Computed values

* tetragonal lanthanum gold gallium silicide La2Au4Ga3Si (P-4m2, tetragonal), point defect N(i) (q = 0), 30-site supercell, all Δμ = 0 relative to the elemental phases: PET-MAD-S 1.6 (machine-learned potential) defect formation enthalpy ΔH_f -0.01 eV
* orthorhombic La4Pt3Ni intermetallic (Pmm2, orthorhombic), point defect V(La) (q = 0) (next to 1 Ni and 6 Pt), 32-site supercell, all Δμ = 0 relative to the elemental phases: DFT-PBEsol (remark: doubtful) defect formation enthalpy ΔH_f 3.14 eV
* orthorhombic rubidium zinc germanide Rb2ZnGe (Cmcm, orthorhombic), point defect Li(i) (q = 0), 32-site supercell, all Δμ = 0 relative to the elemental phases: DFT-r2SCAN defect formation enthalpy ΔH_f 1.09 eV
* Hf3Zr2S6Te4 (P1), neutral Te-on-S antisite (site 6 of 6), 30-atom cell, from the pure elements: optB88-vdW (remark: doubtful: it includes the strain energy of another functional's geometry) defect formation enthalpy ΔH_f 1.21 eV
* orthorhombic Ga5InAs3Sb3 (Pmm2, orthorhombic), point defect V(Ga) (q = 0) (site 5 of 5), 24-site supercell, all Δμ = 0 relative to the elemental phases: DFT-r2SCAN defect formation enthalpy ΔH_f 3.47 eV
* NpSi2 (C2/c), neutral Si interstitial, 24-atom cell, Si-rich: PET-OMat-S (machine-learned potential) defect formation enthalpy ΔH_f 2.18 eV
* tetragonal potassium rhodium oxide K4RhO5 (I4, tetragonal), point defect Cu(i) (q = 0), 30-site supercell, all Δμ = 0 relative to the elemental phases: DFT-PBEsol defect formation enthalpy ΔH_f 0.82 eV
* tetragonal cesium rubidium telluride CsRbTe (P4/nmm, tetragonal), point defect Rb(Cs) (q = 0), 24-site supercell, all Δμ = 0 relative to the elemental phases: DFT-r2SCAN defect formation enthalpy ΔH_f 0.08 eV
* SrYCuS3 (Cmcm), neutral Cu vacancy, 36-atom cell, from the pure elements: r2SCAN+D3(BJ)-ATM defect formation enthalpy ΔH_f 1.20 eV
* tetragonal titanium niobium carbide TiNb4C4 (I4/m, tetragonal), point defect Ti(Nb) (q = 0), 36-site supercell, all Δμ = 0 relative to the elemental phases: DFT-PBEsol defect formation enthalpy ΔH_f -0.63 eV
* orthorhombic PdRb2Cl3I (Amm2, orthorhombic), point defect Rb(i) (q = 0), 28-site supercell, all Δμ = 0 relative to the elemental phases: DFT (LDA) (remark: doubtful: it includes the strain energy of another functional's geometry) defect formation enthalpy ΔH_f -2.18 eV
* trigonal lead cadmium selenide Pb2CdSe3 (P-3m1, trigonal), point defect Cd(i) (q = 0), 24-site supercell, all Δμ = 0 relative to the elemental phases: PET-OMat-S (machine-learned potential) defect formation enthalpy ΔH_f 1.81 eV